DFT results

Formula  Space group  Case  Theory  Result  expt.
Ag2(BF4)F2  Pmc2_1, no. 26  -  DFT-r2SCAN  density ρ 4.25 g/cc; signed distance to the hull of all other phases (positive above) 38 meV per atom; energy of cohesion 4.00 eV/atom; total density of states (TDOS) at E_F 0.22 per eV per atom  -
Mg5O4Te  P-42_1m, no. 113  -  DFT-r2SCAN  bulk elastic modulus 28 GPa  -
Ni5Ga2Al  Cmmm, no. 65  (2 2 1) surface, spin polarisation off  DFT-r2SCAN  work function Φ 4.88 eV  -
cubic pyrochlore yttrium pyrogermanate  -  start: r²SCAN  G₀W₀@r2SCAN  lowest direct r2SCAN+G0W0 bandgap 6.10 eV; minimum direct gap minus fundamental gap from G0W0 on top of r2SCAN 0.16 eV  -
Sr2La3In2TaO12  P-1, no. 2  -  DFT-r2SCAN  average volume per atom 14.7 Å^3/atom  -
Ca7CuZn8O16  P2_1, no. 4  (1 0 0) surface  DFT-r2SCAN  surface energy γ 1.31 J/m2  -
TmFe2Si2  I4/mmm, no. 139  -  DFT-r2SCAN  density ρ 7.38 g/cc; signed distance to the hull of all other phases (positive above) -44 meV per atom; total density of states (TDOS) at E_F 0.29 per eV per atom  -
Nb3GaSi5  C2  -  DFT-r2SCAN  density ρ 6.07 g/cc; signed distance to the hull of all other phases (positive above) 26 meV per atom; energy of cohesion 5.54 eV/atom; total density of states (TDOS) at E_F 0.21 per eV per atom  -
Sc2InS  R-3m, no. 166  (10-14) surface  DFT-r2SCAN  surface energy γ 0.83 J/m2  -
Sr6Mn2Fe2O13  Cmmm  interstitial O  DFT-r2SCAN  E_b of one added O atom 1.20 eV; relaxation volume Ω_rel of an interstitial oxygen atom -4.7 Å³; net cell magnetic moment change ΔM for one added O atom 0.00 μB; absolute value of the volume change upon addition of a single oxygen atom 4.7 Å³  -
VO2Cl (dioxovanadium(V) chloride)  P4/n, no. 85  (1 1 0) surface  r2SCAN+rVV10  surface energy γ 0.19 J/m2  -
Ta2O5 (tantala)  Pnma, no. 62  -  DFT-HSE06  theoretical bandgap 4.57 eV  Ta2O5 (phase not stated): band gap = 4.0 eV (approximate)